Simulation summary

According to r2SCAN-D4//ωB97X-D3(BJ), the gas-phase dissociative ionization e⁻ + RuMeF3 → RuF3 + CH3⁺ + 2 e⁻ (remark: not checked against measurements; a ground state's spin is unsure) has a thermochemical reaction threshold ΔE(0 K) of 12.29 eV.
According to CCSD(T)//ωB97X-D3(BJ), dissociative ionization of gas-phase AlHCl2 by electron impact to give AlCl2⁺ + H + 2e⁻ (remark: not checked against measurements) has a thermochemical reaction threshold ΔE(0 K) of 11.41 eV.
According to RPBE//rev-vdW-DF2, Ni(dmap) adsorbed on Ni/Si-terminated NiSi(111) (dmap: 1-dimethylamino-2-propoxide) (remark: the same calculation in rev-vdW-DF2 missed its lab check) has a formation energy relative to Ni(s), CH4(g), H2O(g), NH3(g) and H2(g) of 3.90 eV.
According to PBEsol, an isolated W adatom on Cu(111) whose top layer contains In at a fraction of 1/4 (remark: the same calculation in r2SCAN+rVV10 missed its lab check on metal adatoms; the adatom is metastable, as it's lower once it enters or rearranges the surface; functionals disagree on its spin; the added element's arrangement is assumed) has an adsorption energy relative to the free atom (negative = bound) of -4.487 eV.
According to LDA on r2SCAN+rVV10 geometries, a wurtzite-type Al0.67Sc0.33N(0001) capacitor with N-terminated VN(111) electrodes at zero bias (monodomain ordered-alloy ferroelectric (zigzag minority-cation chains) 8 cation layers thick, B1 VN constrained to its in-plane lattice, abrupt interfaces) (remark: not checked against measurements; an electrode reconstructed; sensitive to spin) has an E_z in the film (+z along the out-of-plane polarization) of -0.3 MV/cm.
At the B2GP-PLYP-D3(BJ)//ωB97X-D3(BJ) level, the gas-phase dissociative electron attachment e⁻ + GeHF → GeF + H⁻ (remark: not checked against measurements) shows a thermochemical reaction threshold ΔE(0 K) of 2.23 eV.
According to r2SCAN ΔSCF, an In atom (with a share of the trapped electrons; neighbours O at 2.13, 2.13 and 2.14 Å; nearest metal In at 2.76 Å; 3.46 Å from the defect) at interstitial H (charge -1; as a hydroxyl; nearest metals Zn at 2.4 Å, Zn at 2.4 Å, Ga at 3.1 Å, In at 3.4 Å and Ga at 3.4 Å) in amorphous indium gallium zinc oxide with an atomic ratio of In:Ga:Zn = 1:1:4 (remark: not checked against measurements; a learned potential made the glass; metals trap two of the electrons, and in HSE06 such forms are almost never as stable as charge +1; without the cell's charged background, about 0.2 eV higher per unit of positive charge) has an In 3d chemical shift in binding energy, referenced to the average of all In sites in the defect-free film of -0.25 eV.
According to r2SCAN, an unsupported 2.99-nm-thick nanosheet with (100) faces, made of cubic Al [No. 225] (15-layer slab) (remark: not checked against measurements) has an excess energy with respect to bulk at 0 K of 0.071 eV per atom and an excess energy per unit nominal surface area at 0 K of 1.07 J m-2.